DFT results

Crystal; Space group; Theory; Remark; ΔH_f [eV atom⁻¹]
AlPdF6; C2/m, No. 12; rev-vdW-DF2; -; -2.35
Mo2SnSe4Te2; Cm, No. 8; BEEF-vdW; doubtful: it includes the strain energy of another functional's geometry; -0.24
Al6Tl4TiHf; I-42m, No. 121; DFT-HSE06; -; 0.02
Co5Al6; Immm; DFT (LDA); doubtful: it includes the strain energy of another functional's geometry; -0.62
MnCuBaS3; P21/m, No. 11; DFT-PBEsol; -; -1.01
CrCdTlI6; P312, No. 149; DFT-HSE06; doubtful: it includes the strain energy of another functional's geometry; -0.74
Ag6AsPTe8; Pm; DFT-PBEsol; -; 0.07
AuAcTeO6; P312, No. 149; rSCAN; doubtful: it includes the strain energy of another functional's geometry; -1.56
SnIn4Te4; Pa-3, No. 205; DFT (LDA); -; -0.26
TaIrCu4; F-43m; optB88-vdW; -; -0.15
RuW3N4; Fmm2, No. 42; SevenNet-l3i5 (machine-learned potential); -; -0.05
Zn3Pt2La; P6/mmm, No. 191; rMS-RPBEl; doubtful: it includes the strain energy of another functional's geometry; -0.72